formula & space group & case & theory & remark & result \\
\hline
AsCaHMn (100) & P4/nmm, no. 129 & 3.8 Å film & DFT-HSE06 & - & density of states within about 0.2 eV of the Fermi level 0.182 states/eV per atom; spin polarisation near the Fermi level 40.44 %; largest spin moment on one atom 3.660 μB \\
Ca2GeS4 (001) & Fddd, no. 70 & 7.5 Å film & DFT-PBEsol & - & surface energy 0.40 J/m² \\
GeTe & - & 2D form & DFT-PBEsol & - & electron affinity 3.87 eV \\
Cu2HgS2Se2Si & Fmm2, no. 42 & indium substitutional on silicon, 1 in 4 & DFT (LDA) & doubtful: it includes the strain energy of another functional's geometry & substitution energy 0.56 eV \\
B2NiRu2 & P4/mbm, no. 127 & neutral boron vacancy, 40-atom cell, from the pure elements & DFT-PBEsol & - & formation energy 0.84 eV \\
Hg2STe3Zn2 & Cm, no. 8 & - & DFT-PBEsol & - & bulk modulus 49 GPa \\
Fe5Ni3PdPt (010) & Amm2, no. 38 & 7.2 Å film & SOGGA & - & density of states within about 0.2 eV of the Fermi level 1.028 states/eV per atom; spin polarisation near the Fermi level -61.77 %; largest spin moment on one atom 3.022 μB \\
Mg4NiRh3 & R-3m, no. 166 & tin substitutional on magnesium (next to 3 Ni and 5 Rh), 1 in 16 & DFT-HSE06 & - & density of states within about 0.4 eV of the Fermi level 0.332 states/eV per atom \\
Ge4Mn3Zr2 & Fmmm, no. 69 & - & DFT-PBEsol & - & density 7.828 g/cm³; mean distance to the nearest neighbour 2.528 Å; lattice constant a 5.091 Å; lattice constant b 8.849 Å; lattice constant c 12.01 Å; mean distance from Zr to its 15 nearest neighbours 2.986 Å \\
Sn3Ti5 & P63/mcm, no. 193 & lanthanum substitutional on titanium (15-fold site), 1 in 20 & DFT-PBEsol & - & density of states within about 0.4 eV of the Fermi level 0.922 states/eV per atom \\
C4Ti2VW & C2/m, no. 12 & - & DFT-HSE06 & - & density of states within about 0.2 eV of the Fermi level 0.307 states/eV per atom \\
InPbClI2 & Cmcm & - & r²SCAN+rVV10 & - & theoretical band gap 2.37 eV \\
AgBa2IrN & P4/mmm, no. 123 & boron substitutional on nitrogen, 1 in 6 & DFT-HSE06 & - & substitution energy 1.73 eV \\
SnGe11 & C2 & B substituting for Ge (site 4 of 6), 1 in 22 & DFT-r2SCAN & - & lattice constant a 8.467 Å; lattice constant b 8.508 Å; lattice constant c 6.941 Å; mean distance from the doped site to its 4 nearest neighbours 2.197 Å; change in volume per atom -3.694 % \\
AuInSn & Cm, no. 8 & neutral tin self-interstitial, 36-atom cell & DFT-PBEsol & - & density of states within about 0.4 eV of the Fermi level 0.359 states/eV per atom \\
GeOSe2Sr (100) & P212121, no. 19 & 4.6 Å film & DFT-HSE06 & - & mean distance to the nearest neighbour 2.170 Å; distance between the film's outermost nuclei 3.474 Å; shortest distance between two atoms 1.846 Å \\
Al2Ti (010) & Pmmn, no. 59 & 5.6 Å film & SG4 & doubtful: it includes the strain energy of another functional's geometry & surface energy 1.76 J/m² \\
GaIn3N4 & R-3m, no. 166 & - & HSE12s & - & theoretical smallest direct gap 1.562 eV \\
Ni3Pt (100) & I4/mmm, no. 139 & 7.2 Å film & r²SCAN+rVV10 & - & work function 5.12 eV \\
RuZnZr2 (110) & P4/mmm, no. 123 & 11.5 Å film & DFT-PBEsol & - & density of states within about 0.2 eV of the Fermi level 0.558 states/eV per atom \\
C4Hf2SiZr (11-20) & P3m1, no. 156 & 8.7 Å film & r²SCAN+SOC & doubtful: it includes the strain energy of another functional's geometry & surface energy 1.76 J/m² \\
Ag2Ga6La4PdPt7 & I-42m, no. 121 & - & DFT-PBEsol & doubtful: the k-mesh, or the interpolation on it, may be too coarse & lattice constant a 5.814 Å; lattice constant c 22.80 Å \\
Al2Co & P4/mmm, no. 123 & neutral interstitial nitrogen, 24-atom cell, Al-rich & r²SCAN+rVV10 & - & formation energy -0.36 eV \\
Ag2AlGaSe4 & Pc, no. 7 & - & PET-OMAD-S (machine-learned potential) & - & shear modulus (Hill average) 16.75 GPa; Young's modulus (Hill average) 45.77 GPa; highest zone-centre vibration of the computed cell 354.6 cm⁻¹; energy of mixing from AgAlSe2 and AgGaSe2 in the Pna21 structure 1.506 meV/atom; Poisson's ratio (Hill average) 0.366; longitudinal speed of sound in a polycrystal 3.841 km/s \\
β-Sr2SiO4 & P21/c & Re substituting for Sr (17-fold site), 1 in 16 & AM05 & - & theoretical gap between filled and empty levels 0.519 eV \\
Cu4InTb & F-43m, no. 216 & silver substitutional on copper, 1 in 16 & TM & doubtful: it includes the strain energy of another functional's geometry & substitution energy 0.33 eV \\
Al2C3Ta2Ti3 & R3m, no. 160 & mercury substitutional on aluminum (next to 6 Al, 3 Ta and 3 Ti), 1 in 8 & DFT-PBEsol & - & substitution energy 0.65 eV \\
BiScZr & P4/nmm, no. 129 & - & DFT-HSE06 & - & density of states within about 0.2 eV of the Fermi level 0.674 states/eV per atom \\
Al2LaSc (110) & P4/mmm, no. 123 & 12.5 Å film & DFT (LDA) & - & density of states within about 0.2 eV of the Fermi level 0.763 states/eV per atom \\
Ba & - & (0001) film, about 14 Å thick, with Eu for the outermost Ba & DFT-HSE06 & doubtful: this k-mesh is coarse for a metal & work function 2.56 eV \\
AlN6Sc4Y & Pmmm, no. 47 & magnesium substitutional on scandium (site 2 of 2), 1 in 8 & DFT-r2SCAN & - & lattice constant a 3.167 Å; lattice constant b 4.556 Å; lattice constant c 9.532 Å; mean distance from the doped site to its 6 nearest neighbours 2.240 Å; change in volume per atom -0.764 % \\
RuSiTi & Pnma, no. 62 & neutral interstitial lithium, 24-atom cell, from the pure elements & DFT-PBEsol & - & formation energy 2.30 eV \\